| formula | space group | method | result |
|---|---|---|---|
| monoclinic BNa$_{3}$O$_{7}$SiV | P2$_{1}$/m | r²SCAN+U | field gradient Vzz (B) 2.53 ×10²¹ V/m²; field gradient's asymmetry (B) 0.48; quadrupole coupling size (B) 2.49 MHz; highest NQR line (B) 1.29 MHz |
| orthorhombic As$_{3}$Ca$_{2}$CoNi$_{2}$ | Immm | r²SCAN | field gradient Vzz (Co) -2.86 ×10²¹ V/m²; field gradient's asymmetry (Co) 0.13; quadrupole coupling size (Co) 29.0 MHz; highest NQR line (Co) 6.21 MHz |
| orthorhombic NiSr$_{3}$ | Pnma | r²SCAN | field gradient Vzz (Ni) -2.36 ×10²¹ V/m²; field gradient's asymmetry (Ni) 0.85; quadrupole coupling size (Ni) 9.24 MHz; highest NQR line (Ni) 5.15 MHz |
| monoclinic Fe$_{2}$Ga$_{3}$La$_{3}$ | C2/m | r²SCAN | field gradient Vzz (Fe) 7.38 ×10²¹ V/m²; field gradient's asymmetry (Fe) 0.99 |